Simulation summary

## CrMn2Ru (space group P4/mmm)
DFT-r2SCAN results
plasma energy: 3.83 eV
v$_F$,rms: 4.98 ×10⁵ m/s
figure of merit ρ$_{0λ}$: 18.0 ×10⁻¹⁶ Ω m²
minimum unscreened plasma frequency: 3.63 eV
maximum Drude plasma frequency: 4.20 eV
resistivity scaling figure of merit ρλ for the best axis: 16.1 ×10⁻¹⁶ Ω m²

## PdPtCuAl (space group Pmmm, no. 47)
DFT-r2SCAN results
plasma energy: 4.71 eV
v$_F$,rms: 8.52 ×10⁵ m/s
figure of merit ρ$_{0λ}$: 19.5 ×10⁻¹⁶ Ω m²
minimum unscreened plasma frequency: 4.00 eV
maximum Drude plasma frequency: 5.78 eV
resistivity scaling figure of merit ρλ for the best axis: 13.5 ×10⁻¹⁶ Ω m²

## TiZnAl (space group P$\bar{6}$m2, no. 187)
DFT-r2SCAN results
plasma energy: 3.37 eV
v$_F$,rms: 4.15 ×10⁵ m/s
figure of merit ρ$_{0λ}$: 18.5 ×10⁻¹⁶ Ω m²
minimum unscreened plasma frequency: 2.11 eV
maximum Drude plasma frequency: 5.03 eV
resistivity scaling figure of merit ρλ for the best axis: 8.75 ×10⁻¹⁶ Ω m²

## orthorhombic CrB
DFT-r2SCAN results
plasma energy: 3.50 eV
v$_F$,rms: 2.72 ×10⁵ m/s
figure of merit ρ$_{0λ}$: 12.0 ×10⁻¹⁶ Ω m²
minimum unscreened plasma frequency: 3.42 eV
maximum Drude plasma frequency: 3.56 eV
resistivity scaling figure of merit ρλ for the best axis: 11.2 ×10⁻¹⁶ Ω m²

## Y$_3$InAl$_3$ (space group C2/m, no. 12)
DFT-r2SCAN results
plasma energy: 2.22 eV
v$_F$,rms: 3.00 ×10⁵ m/s
figure of merit ρ$_{0λ}$: 32.3 ×10⁻¹⁶ Ω m²
minimum unscreened plasma frequency: 2.05 eV
maximum Drude plasma frequency: 2.47 eV
resistivity scaling figure of merit ρλ for the best axis: 26.5 ×10⁻¹⁶ Ω m²

## Y6CoBi2 (space group P-62m)
r2SCAN+rVV10 results
plasma energy: 1.89 eV
v$_F$,rms: 2.64 ×10⁵ m/s
figure of merit ρ$_{0λ}$: 40.4 ×10⁻¹⁶ Ω m²
minimum unscreened plasma frequency: 1.35 eV
maximum Drude plasma frequency: 2.65 eV
resistivity scaling figure of merit ρλ for the best axis: 21.9 ×10⁻¹⁶ Ω m²

## Ca$_4$Au$_2$Ge (space group R$\bar{3}$m, no. 166)
DFT-r2SCAN results
plasma energy: 3.14 eV
v$_F$,rms: 5.92 ×10⁵ m/s
figure of merit ρ$_{0λ}$: 30.7 ×10⁻¹⁶ Ω m²
minimum unscreened plasma frequency: 3.07 eV
maximum Drude plasma frequency: 3.27 eV
resistivity scaling figure of merit ρλ for the best axis: 28.5 ×10⁻¹⁶ Ω m²

## BaMg$_2$Si$_2$ (space group P2$_1$/m, no. 11)
DFT-r2SCAN results
plasma energy: 2.14 eV
v$_F$,rms: 5.28 ×10⁵ m/s
figure of merit ρ$_{0λ}$: 67.9 ×10⁻¹⁶ Ω m²
minimum unscreened plasma frequency: 0.51 eV
maximum Drude plasma frequency: 3.41 eV
resistivity scaling figure of merit ρλ for the best axis: 31.4 ×10⁻¹⁶ Ω m²

## SrIrIn$_4$ (space group Cmcm, no. 63)
DFT-r2SCAN results
plasma energy: 4.30 eV
v$_F$,rms: 6.37 ×10⁵ m/s
figure of merit ρ$_{0λ}$: 18.0 ×10⁻¹⁶ Ω m²
minimum unscreened plasma frequency: 3.62 eV
maximum Drude plasma frequency: 5.28 eV
resistivity scaling figure of merit ρλ for the best axis: 11.9 ×10⁻¹⁶ Ω m²

## Hf3NbMn4 (space group Pmmm)
DFT-r2SCAN results
plasma energy: 4.13 eV
v$_F$,rms: 3.61 ×10⁵ m/s
figure of merit ρ$_{0λ}$: 11.5 ×10⁻¹⁶ Ω m²
minimum unscreened plasma frequency: 3.70 eV
maximum Drude plasma frequency: 4.44 eV
resistivity scaling figure of merit ρλ for the best axis: 9.35 ×10⁻¹⁶ Ω m²

## Ba4NiFe3O12 (space group R-3m)
r2SCAN+U results
plasma energy: 0.86 eV
v$_F$,rms: 1.64 ×10⁵ m/s
figure of merit ρ$_{0λ}$: 114 ×10⁻¹⁶ Ω m²
minimum unscreened plasma frequency: 0.71 eV
maximum Drude plasma frequency: 0.93 eV
resistivity scaling figure of merit ρλ for the best axis: 104 ×10⁻¹⁶ Ω m²

## La$_2$TaRh$_3$Ge$_4$ (space group P$\bar{4}$m2, no. 115)
DFT-r2SCAN results
plasma energy: 3.32 eV
v$_F$,rms: 3.49 ×10⁵ m/s
figure of merit ρ$_{0λ}$: 18.2 ×10⁻¹⁶ Ω m²
minimum unscreened plasma frequency: 1.96 eV
maximum Drude plasma frequency: 3.82 eV
resistivity scaling figure of merit ρλ for the best axis: 14.9 ×10⁻¹⁶ Ω m²

## Ba$_4$SbSe$_2$ (space group I4$_1$/amd, no. 141)
r2SCAN+rVV10 results
plasma energy: 1.00 eV
v$_F$,rms: 2.14 ×10⁵ m/s
figure of merit ρ$_{0λ}$: 120 ×10⁻¹⁶ Ω m²
minimum unscreened plasma frequency: 0.97 eV
maximum Drude plasma frequency: 1.08 eV
resistivity scaling figure of merit ρλ for the best axis: 109 ×10⁻¹⁶ Ω m²

## Mn2Fe3Ga3 (space group Pmmm)
DFT-r2SCAN results
plasma energy: 4.59 eV
v$_F$,rms: 4.58 ×10⁵ m/s
figure of merit ρ$_{0λ}$: 13.0 ×10⁻¹⁶ Ω m²
minimum unscreened plasma frequency: 3.96 eV
maximum Drude plasma frequency: 5.41 eV
resistivity scaling figure of merit ρλ for the best axis: 10.5 ×10⁻¹⁶ Ω m²

## La2Ir3AuGe4 (space group P-4m2)
DFT-r2SCAN results
plasma energy: 4.00 eV
v$_F$,rms: 5.01 ×10⁵ m/s
figure of merit ρ$_{0λ}$: 16.0 ×10⁻¹⁶ Ω m²
minimum unscreened plasma frequency: 1.84 eV
maximum Drude plasma frequency: 4.72 eV
resistivity scaling figure of merit ρλ for the best axis: 11.5 ×10⁻¹⁶ Ω m²

## MgZr$_6$O$_{12}$ (space group R$\bar{3}$, no. 148)
DFT-r2SCAN results
plasma energy: 0.88 eV
v$_F$,rms: 1.43 ×10⁵ m/s
figure of merit ρ$_{0λ}$: 93.3 ×10⁻¹⁶ Ω m²
minimum unscreened plasma frequency: 0.79 eV
maximum Drude plasma frequency: 0.92 eV
resistivity scaling figure of merit ρλ for the best axis: 86.6 ×10⁻¹⁶ Ω m²